Calculated properties

rhombohedral Hf2OsC(10-17) slab (R-3m, #166) / r2SCAN / γ_surf: 2.04 J/m^2